formula & space group & case & theory & remark & result & measured \\
\hline
(11-20)-oriented 1H-AlCaSi surface & #187 & t$_{film}$ = 8.4 Å & PBE+D3 & - & DOS within ~0.2 eV of E$_{F}$ 0.513 states/eV per atom & - \\
HfTiSi2 & P21/m & (010) surface, 9.3 Å film & PBE & - & DOS within ~0.2 eV of E$_{F}$ 0.486 states/eV per atom & - \\
(11-20)-oriented L11 CuPt surface & - & t$_{film}$ = 9.6 Å & PBEsol & - & DOS within ~0.2 eV of E$_{F}$ 0.570 states/eV per atom & - \\
WAl2 & Cmmm & (100) surface, 7.3 Å film & PBE & - & DOS within ~0.2 eV of E$_{F}$ 0.756 states/eV per atom & - \\
(010)-oriented Pt$_{3}$S$_{2}$Se$_{4}$ surface & #12 & t$_{film}$ = 5.6 Å & PBE & doubtful & DOS within ~0.2 eV of E$_{F}$ 0.392 states/eV per atom & - \\
(001)-oriented rock-salt hafnium(III) nitride surface & #225 & t$_{film}$ = 6.7 Å & PW91 & - & DOS within ~0.2 eV of E$_{F}$ 0.329 states/eV per atom & - \\
TiC & P63/mmc & (10-10) surface, 12.4 Å film & LDA & - & DOS within ~0.2 eV of E$_{F}$ 0.145 states/eV per atom & - \\
(001)-oriented GaHg surface & #198 & t$_{film}$ = 11.4 Å & LDA & - & DOS within ~0.2 eV of E$_{F}$ 0.314 states/eV per atom & - \\
(0001)-oriented hcp nickel surface & - & t$_{film}$ = 12.3 Å & PBE & - & DOS within ~0.2 eV of E$_{F}$ 2.083 states/eV per atom; spin polarisation near the Fermi level -83.42 %; maximum local spin moment 0.661 μB & - \\
α-titanium(III) bromide & - & - & PBE+D3(BJ) & - & DOS within ~0.2 eV of E$_{F}$ 0.716 states/eV per atom; spin polarisation near the Fermi level 99.99 %; maximum local spin moment 0.809 μB & - \\
HfZrIn2 & P21/m & (010) surface, 10.2 Å film & PBEsol & - & DOS within ~0.2 eV of E$_{F}$ 0.778 states/eV per atom & - \\
IrSi$_{2}$ & - & film with its surfaces parallel to the (111) planes, ~10 Å thick, outermost Si replaced by Ge & WC+SOC & - & DOS within ~0.2 eV of E$_{F}$ 0.542 states/eV per atom & - \\
CuO$_{2}$Pb & #99 & - & rev-vdW-DF2 & doubtful & DOS within ~0.2 eV of E$_{F}$ 0.274 states/eV per atom & - \\
(11-20)-oriented CMoW surface & #156 & t$_{film}$ = 4.6 Å & PBEsol & - & DOS within ~0.2 eV of E$_{F}$ 0.909 states/eV per atom & - \\
B2 CoFe & - & - & LDA & - & DOS within ~0.2 eV of E$_{F}$ 0.767 states/eV per atom; spin polarisation near the Fermi level -64.63 %; maximum local spin moment 2.684 μB & ordered moment = 2.9 μB (for Fe, ordered alloy, neutron diffraction and magnetometer) \\
ordered PdGe$_{0.5}$Si$_{0.5}$ & #31 & - & PBEsol & - & DOS within ~0.2 eV of E$_{F}$ 0.260 states/eV per atom & - \\